Calculations on IO₆ScSn (space group P312) (-1.2% biaxial strain in the (0001) plane) with PET-OMat-S (machine-learned potential) yield a cell volume per atom of 14.6 Å³ per atom.
Calculations on BaCuIrZn (space group R3m) with r²SCAN yield a formation energy of -0.23 eV/atom.
With r²SCAN, we obtain for Al₃Ba₂GaTe₈ (space group P4̄2m) an effective mass of electrons of 0.32 m_e.
With PBEsol, we obtain for InSc₂Zr (space group Pmm2) a compression modulus of 76 GPa.